Computed values

| compound | symmetry | case | theory | remark | result |
|---|---|---|---|---|---|
| cubic V2Nb | Fd-3m | H_{i}^0, 24-atom cell | rev-vdW-DF2 | - | electronic density of states near the Fermi level (within about 0.4 eV) 1.152 states/eV per atom |
| hexagonal Hf2MgC | P63/mmc | V_{Hf}^0, 32-atom cell | PBEsol | - | electronic density of states near the Fermi level (within about 0.4 eV) 0.656 states/eV per atom |
| monoclinic In4PdLa | P21/m | Cd_{In} (6-fold site), 1 in 16 | SG4 | - | electronic density of states near the Fermi level (within about 0.4 eV) 0.372 states/eV per atom |
| Hf5In3 | P63/mcm | neutral Hf vacancy (8-fold site), 32-atom cell | TM | - | electronic density of states near the Fermi level (within about 0.4 eV) 0.894 states/eV per atom |
| monoclinic Ni5Pt7 | P2/m | V_{Pt}^0 (next to 2 Ni and 10 Pt), 24-atom cell | PBEsol | doubtful: it relaxed to a cell whose proportions differ from the given one's by over 8% | electronic density of states near the Fermi level (within about 0.4 eV) 1.531 states/eV per atom; spin polarization near E_F -34.47 %; total spin moment per cell 9.976 Bohr magnetons; largest atomic spin magnetic moment 0.765 Bohr magnetons |
| monoclinic Sn2Ge5Si | Pm | - | SOGGA | - | electronic density of states near the Fermi level (within about 0.4 eV) 0.090 states/eV per atom |
| trigonal Nb4Ta3C3N4 | P3m1 | O_{N} (site 2 of 4), 25% O | r2SCAN | - | electronic density of states near the Fermi level (within about 0.4 eV) 0.353 states/eV per atom |
| tetragonal Al4CoRh3 | P4/mmm | - | optB86b-vdW | - | electronic density of states near the Fermi level (within about 0.4 eV) 0.318 states/eV per atom; spin polarization near E_F 6.91 %; largest atomic spin magnetic moment 0.320 Bohr magnetons |
| tetragonal Ga6NiCa | P4/mmm | - | LDA (VWN) | doubtful: the average over energy may be far from the value at the Fermi level itself, and can even change the other way | electronic density of states near the Fermi level (within about 0.4 eV) 0.282 states/eV per atom |
| trigonal Pt2TiS2Se4 | P-3m1 | V_{S}^0, 36-atom cell | HSE06+D3(BJ) | - | electronic density of states near the Fermi level (within about 0.4 eV) 0.152 states/eV per atom |
| SnCuCr4Se8 | I-4m2 | - | PBEsol | - | electronic density of states near the Fermi level (within about 0.4 eV) 0.259 states/eV per atom; spin polarization near E_F 34.07 %; largest atomic spin magnetic moment 2.834 Bohr magnetons |
| monoclinic Ta5Ti | P21/m | Hf_{Ti}, 1 in 4 | r2SCAN | - | electronic density of states near the Fermi level (within about 0.4 eV) 1.342 states/eV per atom |
| tetragonal Al5Co4Ti | P4/mmm | Pd_{Co} (site 2 of 2), 1 in 16 | mBEEF | - | electronic density of states near the Fermi level (within about 0.4 eV) 0.498 states/eV per atom |
| orthorhombic copper germanium telluride | Fdd2 | V_{Cu}^0 (site 2 of 3), 24-atom cell | r2SCAN | - | electronic density of states near the Fermi level (within about 0.4 eV) 0.305 states/eV per atom |
| orthorhombic Al3AgTi2 | Amm2 | V_{Al}^0 (site 3 of 3), 36-atom cell | r2SCAN | - | electronic density of states near the Fermi level (within about 0.4 eV) 0.550 states/eV per atom; spin polarization near E_F -5.48 %; total spin moment per cell 5.336 Bohr magnetons; largest atomic spin magnetic moment 0.790 Bohr magnetons |
| MnFe4Ni | P-1 | - | r2SCAN | - | electronic density of states near the Fermi level (within about 0.4 eV) 1.030 states/eV per atom; spin polarization near E_F 4.29 %; largest atomic spin magnetic moment 3.033 Bohr magnetons |
| tetragonal Pd2V3 | I4/mmm | Vac_{Pd}^0, 25-atom cell | r2SCAN | - | electronic density of states near the Fermi level (within about 0.4 eV) 0.898 states/eV per atom |
| La3Y5S8 | R-3m | - | vdW-DF3-opt1 | - | electronic density of states near the Fermi level (within about 0.4 eV) 0.494 states/eV per atom |
| orthorhombic Zn3PdSr4 | Pmm2 | Au_{Zn} (site 3 of 3), 1 in 12 | vdW-DF3-opt1 | - | electronic density of states near the Fermi level (within about 0.4 eV) 0.677 states/eV per atom |
| cubic Cu7CaO12 | Im-3 | C_{i}^0, 40-atom cell | LDA | - | electronic density of states near the Fermi level (within about 0.4 eV) 0.424 states/eV per atom |
| rhombohedral Al2VTi4C3 | R3m | - | HSE06 | - | electronic density of states near the Fermi level (within about 0.4 eV) 0.297 states/eV per atom |
| monoclinic Ga5Cu6Hf3 | C2/m | V_{Hf}^0 (12-fold site), 28-atom cell | HSE12 | - | electronic density of states near the Fermi level (within about 0.4 eV) 0.311 states/eV per atom |
| monoclinic PdMg11Ca | C2/m | V_{Pd}^0, 52-atom cell | rMGGAC | - | electronic density of states near the Fermi level (within about 0.4 eV) 0.433 states/eV per atom |
| Pt5Se8Te2 | P3m1 | Sb substituting for Se (site 5 of 8), 1 in 24 | r²SCAN+D3(BJ) | - | electronic density of states near the Fermi level (within about 0.4 eV) 0.270 states/eV per atom |
| tetragonal Ga6PdBa | P4/mmm | In_{Pd}, 1 in 4 | PBEsol | - | electronic density of states near the Fermi level (within about 0.4 eV) 0.305 states/eV per atom |
| tetragonal WTaGe2Si2 | P4/mmm | - | HSE06 | - | electronic density of states near the Fermi level (within about 0.4 eV) 0.191 states/eV per atom |
| Co2B | I4/mcm | V substituting for Co, 6.25% V | r2SCAN | - | electronic density of states near the Fermi level (within about 0.4 eV) 0.702 states/eV per atom; spin polarization near E_F -45.51 %; total spin moment per cell 19.41 Bohr magnetons; largest atomic spin magnetic moment 1.564 Bohr magnetons |
| D022 vanadium trialuminide | - | Zr_{Al} (site 2 of 2), 3.7% Zr | PBEsol | - | electronic density of states near the Fermi level (within about 0.4 eV) 0.408 states/eV per atom |
| beta-molybdenum diboride | R-3m | Sn_{Mo}, 1 in 8 | r²SCAN+SOC | - | electronic density of states near the Fermi level (within about 0.4 eV) 0.241 states/eV per atom |
| antiperovskite InSc3N | Pm-3m | Be_{In}, 1 in 8 | WC | - | electronic density of states near the Fermi level (within about 0.4 eV) 0.456 states/eV per atom |
| rhombohedral NiCo2Fe5 | R3m | Ag_{Fe} (site 2 of 5), 1 in 20 | r2SCAN | - | electronic density of states near the Fermi level (within about 0.4 eV) 0.617 states/eV per atom; spin polarization near E_F -53.97 %; total spin moment per cell 71.38 Bohr magnetons; largest atomic spin magnetic moment 3.027 Bohr magnetons |
| cubic AuPtScMg | F-43m | - | LDA | - | electronic density of states near the Fermi level (within about 0.4 eV) 0.508 states/eV per atom |